With ωB97X-D3(BJ), we obtain for the reactant complex of the gas-phase ligand exchange Ru(MeCp)2 + Al(CH3)3 → Ru(MeCp)(CH3) + Al(MeCp)(CH3)2 (singlet spin state) a Ru-C distance (bond that the reaction breaks) of 2.15 Å, a Ru-C Mayer bond order (bond that the reaction breaks) of 2.47, a Al-C distance (bond that the reaction breaks) of 1.98 Å, a Al-C Mayer bond order (bond that the reaction breaks) of 1.06, a Ru-C distance (bond that the reaction forms) of 3.90 Å and a Ru-C Mayer bond order (bond that the reaction forms) of 0.00.
With ωB97X-D3(BJ), we obtain for the gas-phase ligand exchange Ru(acac)2(CO)2 + Al(CH3)3 → Ru(acac)(CH3)(CO)2 + Al(acac)(CH3)2 (acac: acetylacetonate) a Ru-C distance (new bond in the first product) of 2.05 Å, a Ru-C Mayer bond order (new bond in the first product) of 1.11, a Hirshfeld charge on the Ru in the first product of 0.41 e, a Al-O distance (new bond in the second product) of 1.85 Å, a Al-O Mayer bond order (new bond in the second product) of 1.34 and a Hirshfeld charge on the Al in the second product of 0.50 e.
With ωB97X-D3(BJ), we obtain for the transition state of the gas-phase reaction Ru(EtCp)(dmpd) + Si(NH2)4 → Ru(EtCp)(NH2) + Si(NH2)3(CH(C(CH2)(CH3))2) (singlet path, step 1 of 2; second reactant: a molecular model of an amino group; surface modeled: silicon nitride; dmpd: 2,4-dimethylpentadienyl) (remark: another of the model's groups binds in the highest saddle, which may lie too low) a Ru-C distance (bond that the reaction breaks) of 2.42 Å, a Ru-C Mayer bond order (bond that the reaction breaks) of 0.37, a Si-N distance (bond that the reaction breaks) of 1.76 Å, a Si-N Mayer bond order (bond that the reaction breaks) of 1.02, a Ru-N distance (bond that the reaction forms) of 2.17 Å and a Ru-N Mayer bond order (bond that the reaction forms) of 0.43.
With ωB97X-D3(BJ), we obtain for the transition state of the gas-phase protolysis RuCp2 + CH3C(O)OH → Ru(CH3C(O)O)Cp + CpH (singlet-state reaction) a Ru-C distance (breaking bond) of 2.19 Å, a Ru-C Mayer bond order (breaking bond) of 2.12, a H-O distance (breaking bond) of 1.80 Å, a H-O Mayer bond order (breaking bond) of 0.08, a Ru-O distance (forming bond) of 2.91 Å and a Ru-O Mayer bond order (forming bond) of 0.15.